slab model of the orthorhombic Pca21 Hf0.5Zr0.5O2 (100) surface (free-standing, 6 cation layers), 1:1 replacement of O with NH on both faces, 1 per face per 26 Å² cell, Hf and Zr occupying alternate planes, polar along c by r2SCAN+rVV10 (remark: not checked against measurements) → polar displacement in the middle of the film as a fraction of the bulk value, along the bulk displacement direction 82 %, magnitude of the cation off-centring relative to the anions, parallel to the surface, at the centre of the film 0.238 Å, polar cation shift u⊥ w.r.t. anions (film center, toward the + face) 0.006 Å
clean (0001) surface of the β polymorph of Si3N4, band of the C-H stretch of CH3 bonded to N (the highest in wavenumber of 3 such; one mode per cell) at the reacting site after the step Hf(NEtMe)4 → Hf(NEtMe)3* + NEtMe*, simulation cell of 1.5 nm² by r2SCAN+rVV10 (remark: not checked against measurements; the product may have lower forms) → IIR per cell (E ⊥ surface) 0.5 km/mol
single Cu adatom on 1 ML pseudomorphic Ir/Ru(0001) by RPBE (remark: the same calculation in r2SCAN+rVV10 missed its lab check on metal adatoms; the added element's arrangement is assumed) → E_ads (vs. isolated atom, negative = bound) -2.694 eV
bare silicon (001) surface with a 2×1 reconstruction, band of the Si-H stretch of SiH bonded to three Si (one mode per cell) at the reacting site after the step Si2H6(g) → Si2H5* + H* (at the two atoms of one dimer (bare Si and bare Si)), simulation cell of 2.4 nm² by DFT-PBEsol (remark: the product may have lower forms) → vibrational frequency in the harmonic approximation 2086 1/cm
gadolinium–gallium co-doped tetragonal ZrO2 (P42/nmc), on 3.12% and 3.12% of cation sites respectively, with 1.56% of O sites vacant as compensation, fully relaxed Zr30GdGaO63 supercell, one special quasi-random structure by r2SCAN+rVV10 → mean Bader charge on Gd atoms 2.22 e, mean Bader charge on Zr atoms 2.69 e, mean Bader charge on Ga atoms 2.00 e, mean Bader charge on O atoms -1.35 e
NiSi [Pnma], random distribution of Ni on the Si sublattice, 3.1 defects per 100 lattice sites, i.e. 6% of the Si sublattice by r2SCAN on PBEsol geometries (remark: a cell changed shape, which a film might not allow) → approximate relative contribution of nickel to the PDOS at EF 85 %, approximate relative contribution of silicon to the PDOS at EF 15 %
gas-phase reaction RuCpH(CO)2 → RuCpH(CO) + CO by a collision-limit estimate on ωB97M-V//PBE0-D3(BJ) (remark: not checked against measurements) → log10 of the upper limit to the high-pressure-limit rate constant (s⁻¹) at 200 °C -6.6, log10 of the upper limit to the high-pressure-limit rate constant (s⁻¹) at 300 °C -2.2, log10 of the upper limit to the high-pressure-limit rate constant (s⁻¹) at 400 °C 0.9
slab model of the orthorhombic Pca21 ZrO2 (101) surface (free-standing, 8 cation layers), c as polar axis, positive polar surface decorated with F⁻ and negative one with H⁺, areal density 1 per 37 Å² each by r2SCAN+rVV10 (remark: not checked against measurements; sensitive to the arrangement of H) → ΔE_vac (P+ surface minus P− surface) 0.66 eV, IE shift vs. bare film (from bulk Ev, avg. of both faces) -0.26 eV
parallel-aligned MoSe2 bilayer with the top layer shifted halfway from AbA BcB to AbA CaC stacking, 8 GPa pressure applied perpendicular to the layers, first letter is the lowest site, anion sites in capitals by rev-vdW-DF2 (remark: not checked against measurements; sensitive to the choice of valence shells) → enthalpy relative to AbA BcB stacking 67.49 meV per unit cell, d_int (distance between the layers' facing atomic planes) 2.744 Å
HCl(ads) on clean Cu(111), molecularly adsorbed at 1.14 per nm² by r2SCAN+rVV10 → shortest bond from adsorbate Cl to surface Cu 2.87 Å, largest Cl-H bond length change upon adsorption 0.015 Å
reaction SiCH2CHCH2* → CH2CHCH2* + Si* on Si-terminated MnP-type RhSi(011) (axes b < a < c) by harmonic transition-state theory on r2SCAN+rVV10//rev-vdW-DF2 (remark: the same calculation in rev-vdW-DF2 missed its lab check on barriers; no saddle was found on the path) → 200 °C forward rate constant, log10(k/s⁻¹) 10.0, 300 °C forward rate constant, log10(k/s⁻¹) 10.8, 400 °C forward rate constant, log10(k/s⁻¹) 11.3, log10 of the site-normalized backward rate constant in s⁻¹ at unit coverages, 300 °C 10.7
a-MoO3 with 4.1 OH/nm² (Mo native oxide model), reaction C6H6N* + H2O → aniline + OH* at a full inhibitor layer of aniline (bound by aniline + OH* → C6H6N* + H2O; 2.7 per nm²), supercell area of 1.46 nm² by optB88-vdW//r2SCAN+rVV10 (remark: r2SCAN+rVV10 missed its lab check on layers' densities and losses; one patch of a glass that a learned potential made) → reaction energy from the separated reactants to the separated products 0.35 eV
OH-terminated amorphous HfO2 (6.7 OH nm⁻²), bis(ethylcyclopentadienyl)ruthenium adsorbed on a full inhibitor layer of acetic acid (bound by AcOH + OH* → C2H3O2* + H2O; 6.7 per nm²), supercell area of 1.19 nm² by rev-vdW-DF2//r2SCAN+rVV10 (remark: not checked against measurements; one patch of a glass that a learned potential made) → adsorption energy for molecular (undissociated) adsorption, negative if favorable -0.66 eV
Al2Cu [I4/mcm], free-standing [100] NW (diameter 1.35 nm), periodic Al40Cu20 cell of 60 atoms, current parallel to the wire, at 300 K by DFT-r2SCAN (remark: not checked against measurements; partly reconstructed from the ideal cut; the k-mesh may miscount a channel) → ballistic conductance for a Fermi level shift of -0.2 eV 8.03 G₀, ballistic conductance for a Fermi level shift of -0.1 eV 7.54 G₀, ballistic conductance for a Fermi level shift of +0.1 eV 8.97 G₀, ballistic conductance for a Fermi level shift of +0.2 eV 7.26 G₀
Al, Zn substitutional (Zn_Al) by DFT-PBEsol (remark: this method missed its lab check) → defect relaxation volume -1.8 Å³, strain derivative of the formation energy under tensile biaxial strain in the (111) plane 10 meV/%, strain derivative of the defect formation energy under uniaxial tension along [100] 3 meV/%
amorphous SiO2 with a surface OH concentration of 4.1 per nm², reaction O-H* + O-Ru(EtCp)* → (O)2Ru* + EtCpH (later ligand exchange; following O-H* + Ru(EtCp)(dmpd) → O-Ru(EtCp)* + Hdmpd; the grafted Ru is bonded to one O and one OH of the surface; dmpd = 2,4-dimethylpentadienyl), surface supercell of 1.45 nm² by r2SCAN+rVV10 (remark: this method missed its lab check on barriers; a spin crossing wasn't calculated; may be largely strain; one patch of a glass that a learned potential made) → forward activation energy 0.89 eV, ΔE‡_rev (adsorbed products) 0.26 eV, overall activation energy, largest rise from any state to a later one, with desorption included 4.02 eV